Er$_{Ti}$ in anatase (titania) (at the chemical-potential limit giving the lowest formation energy, Δμ(Er) = -8.29 eV, Δμ(Ti) = -7.8 eV (elemental references)) was studied in r2SCAN with HSE06 band edges (remark: the guest's 4f shell is frozen; not checked against measurements), where its defect formation energy ΔH$_{D}$,q (q = +3, E$_{F}$ = E$_{V}$) equals 1.44 eV and its defect formation energy ΔH$_{D}$,q (q = +1, E$_{F}$ = E$_{V}$) equals 2.15 eV.
Within r2SCAN with HSE06 band edges, Cr$_{Al}$ in YAG (yttrium aluminum garnet) (Wyckoff site 16a, coordination number 6 with O ligands, mean distance 1.92 Å, optimal growth conditions for this dopant, elemental-referenced chemical potentials 0 eV (Cr) and -2.17 eV (Al)) (remark: an unsure finite-size correction; not checked against measurements) is found to have a defect formation energy ΔH$_{D}$,q (q = +3, E$_{F}$ = E$_{V}$) of -2.98 eV.
Ti$_{i}$ in Ga$_{3}$AlP$_{4}$ (space group P$\bar{4}$3m) (atomically ordered alloy, growth limit most favourable to defect formation, titanium chemical potential of -1.6 eV measured from the element) was studied in r2SCAN with HSE06 band edges (remark: a lower state may be missing; the defect may not keep this charge in a larger cell; not checked against measurements), where its defect formation energy ΔH$_{D}$,q (q = -2, E$_{F}$ = E$_{V}$) equals 9.14 eV.
Within r2SCAN with HSE06 band edges, Mn$_{Al}$ in InAlP$_{2}$ (space group P$\bar{4}$m2) (at the chemical-potential limit giving the lowest formation energy, Δμ(Mn) = -0.71 eV, Δμ(Al) = -0.98 eV (elemental references)) (remark: the defect may not keep this charge in a larger cell; not checked against measurements) is found to have a defect formation energy ΔH$_{D}$,q (q = +2, E$_{F}$ = E$_{V}$) of 1.11 eV.
Interstitial As in ZrSiO4 (space group I41/amd) (in the growth that favours it most, with chemical potentials relative to the elements of 0 eV for As) was studied in r2SCAN with HSE06 band edges (remark: a lower state may be missing; an unsure finite-size correction; the guest may have taken a host atom's site; not checked against measurements), where its defect formation energy ΔH$_{D}$,q (q = +3, E$_{F}$ = E$_{V}$) equals -2.94 eV and its midgap formation energy equals 6.74 eV.
Within HSE06, Li$_{Al}$ in AlN (aluminum nitride) (chemical potentials referenced to the elemental phases) (remark: not checked against measurements) is found to have a defect formation energy ΔH$_{D}$,q (q = +1, E$_{F}$ = E$_{V}$) of 6.15 eV.
Er on Pb's site in rock-salt PbSe (space group Fm-3m) (with chemical potentials relative to the elements of 0 eV for Er and 0 eV for Pb) was studied in r2SCAN+rVV10 with HSE06 band edges + a hydrogenic model with r2SCAN's band mass (remark: the guest's 4f shell is frozen; not checked against measurements), where its defect formation energy ΔH$_{D}$,q (q = 0, E$_{F}$ = E$_{V}$) equals -3.26 eV.
Fe on Zn's site in MgZn7Se8 (space group F-43m) (an ordered alloy, on the 24g site with 4 Se neighbours at a mean 2.46 Å, in the growth that favours it most, with chemical potentials relative to the elements of 0 eV for Fe and -0.87 eV for Zn) was studied in r2SCAN with HSE06 band edges (remark: not checked against measurements), where its defect formation energy ΔH$_{D}$,q (q = +1, E$_{F}$ = E$_{V}$) equals -0.52 eV, its defect formation energy ΔH$_{D}$,q (q = 0, E$_{F}$ = E$_{V}$) equals 0.31 eV, its defect formation energy ΔH$_{D}$,q (q = -1, E$_{F}$ = E$_{V}$) equals 2.85 eV and its midgap formation energy equals 0.31 eV.
W$_{Al}$ in Al$_{2}$SbAs (space group P$\bar{4}$m2) (ordered phase of the alloy, optimal growth conditions for incorporation, chemical potentials of 0 eV (W) and -0.48 eV (Al) relative to their elemental references) was studied in r2SCAN+rVV10 with HSE06 band edges (remark: not checked against measurements), where its defect formation energy ΔH$_{D}$,q (q = +3, E$_{F}$ = E$_{V}$) equals 3.66 eV, its defect formation energy ΔH$_{D}$,q (q = +2, E$_{F}$ = E$_{V}$) equals 2.97 eV, its defect formation energy ΔH$_{D}$,q (q = +1, E$_{F}$ = E$_{V}$) equals 2.67 eV, its defect formation energy ΔH$_{D}$,q (q = 0, E$_{F}$ = E$_{V}$) equals 3.58 eV, its defect formation energy ΔH$_{D}$,q (q = -1, E$_{F}$ = E$_{V}$) equals 5.09 eV and its defect formation energy ΔH$_{D}$,q (q = -2, E$_{F}$ = E$_{V}$) equals 7.05 eV.
Ti$_{i}$ in CdTe (cadmium telluride) (best-case growth conditions for incorporation, μ_Ti = -0.69 eV with the elemental standard state as zero) was studied in r2SCAN+rVV10 with HSE06 band edges (remark: a lower state may be missing; an unsure finite-size correction; not checked against measurements), where its defect formation energy ΔH$_{D}$,q (q = +3, E$_{F}$ = E$_{V}$) equals -0.30 eV.
Within HSE06, Pt$_{Sb}$ in rhombohedral antimony tritelluride (chemical potentials referenced to the elemental phases) (remark: an unsure finite-size correction; a hybrid suits this metal reservoir poorly; not checked against measurements) is found to have a defect formation energy ΔH$_{D}$,q (q = +1, E$_{F}$ = E$_{V}$) of -0.20 eV.
Within r2SCAN with HSE06 band edges, Pd$_{Te}$ in paratellurite (tellurium dioxide) (at the chemical-potential limit giving the lowest formation energy, Δμ(Pd) = -0.08 eV, Δμ(Te) = -0.97 eV (elemental references)) (remark: not checked against measurements) is found to have a defect formation energy ΔH$_{D}$,q (q = +4, E$_{F}$ = E$_{V}$) of 0.42 eV, a defect formation energy ΔH$_{D}$,q (q = +3, E$_{F}$ = E$_{V}$) of 0.88 eV, a defect formation energy ΔH$_{D}$,q (q = +1, E$_{F}$ = E$_{V}$) of 2.23 eV, a defect formation energy ΔH$_{D}$,q (q = 0, E$_{F}$ = E$_{V}$) of 3.04 eV, a defect formation energy ΔH$_{D}$,q (q = -1, E$_{F}$ = E$_{V}$) of 4.14 eV and a defect formation energy ΔH$_{D}$,q (q = -2, E$_{F}$ = E$_{V}$) of 5.74 eV.